Fe3Ge in I4/mmm
functional: DFT (r2SCAN)
formation energy: -0.03 eV per atom